DFT results

Crystal & Symmetry & Theory & Formation energy [eV/atom] & experiment \\
\hline
orthorhombic GaPt$_{6}$Ni$_{5}$ & Immm & DFT (r2SCAN) & -0.24 & - \\
Si2O3Cl2 & R-3 & r2SCAN+rVV10 & -2.46 & - \\
rhombohedral Mo$_{2}$W$_{3}$Ta$_{2}$ & R-3m & DFT (r2SCAN) & -0.13 & - \\
Ca3Ga2Al9 & Immm & DFT (r2SCAN) & -0.24 & - \\
triclinic V$_{12}$Sr$_{16}$O$_{39}$ & P1 & r2SCAN+U & -2.97 & - \\
tetragonal cesium neptunate (Cs$_{2}$NpO$_{4}$) & I4/mmm & DFT (r2SCAN) & -2.70 & formation enthalpy -1788.1 kJ/mol (298.15 K) \\
Ra3U2N6 & I4/mmm & DFT (r2SCAN) & -1.11 & - \\
NbFe3 & P63/mmc & DFT (r2SCAN) & 0.07 & - \\
Tl6CdI2Br6 & Fm-3m & r2SCAN+rVV10 & -0.85 & - \\
orthorhombic ZnRu$_{6}$Zr$_{5}$ & Immm & DFT (r2SCAN) & -0.63 & - \\
orthorhombic Hf$_{4}$BaN$_{6}$ & Cmcm & DFT (r2SCAN) & -1.75 & - \\
monoclinic RhNi$_{2}$Se$_{6}$ & C2/m & r2SCAN+rVV10 & -0.39 & - \\
trigonal HfTlKCl$_{6}$ & P-31c & r2SCAN+rVV10 & -2.02 & - \\
K2Cu3PdF12 & C2 & r2SCAN+U & -2.08 & - \\
C4H6ClNO6S2 & P212121 & r2SCAN+rVV10 & -0.57 & - \\
monoclinic CuLi$_{8}$N$_{3}$ & C2/m & DFT (r2SCAN) & -0.44 & - \\
hexagonal Co$_{6}$ScSi$_{4}$ & P-6m2 & DFT (r2SCAN) & -0.51 & - \\
cubic Re$_{3}$As$_{7}$ & Im-3m & DFT (r2SCAN) & -0.08 & formation enthalpy -95.395 kJ/mol (single crystal, 298.15 K) \\
orthorhombic AlTl$_{3}$Br$_{6}$ & Cmc2$_{1}$ & r2SCAN+rVV10 & -1.06 & - \\
tetragonal InCs$_{4}$AsCl$_{12}$ & P4/mmm & r2SCAN+rVV10 & -1.69 & - \\
Y4AsP2Se & P2/m & DFT (r2SCAN) & -1.97 & - \\
Rb3NaU2Se6 & C2/m & r2SCAN+rVV10 & -1.58 & - \\
tetragonal MoGaInO$_{6}$ & P4$_{2}$nm & DFT (r2SCAN) & -1.95 & - \\
orthorhombic In$_{3}$La$_{4}$Ge & Pmm2 & DFT (r2SCAN) & -0.71 & - \\
orthorhombic In$_{2}$PtCa & Cmcm & DFT (r2SCAN) & -0.82 & - \\
CoRh6Pt5 & Immm & DFT (r2SCAN) & -0.04 & - \\
rhombohedral CuRbCs$_{4}$Sb$_{2}$ & R-3m & r2SCAN+rVV10 & -0.48 & - \\
MgIn4Ga & C2/m & DFT (r2SCAN) & 0.00 & - \\
monoclinic SnCeK$_{2}$Te$_{4}$ & P2/m & r2SCAN+rVV10 & -1.13 & - \\
BaBe13 & Fm-3c & DFT (r2SCAN) & 0.04 & - \\
cubic RhNiMgGe & F-43m & DFT (r2SCAN) & -0.38 & - \\
monoclinic ordered Rb$_{0.5}$Li$_{0.5}$FeBr$_{4}$ & C2/m & r2SCAN+U+rVV10 & -1.05 & - \\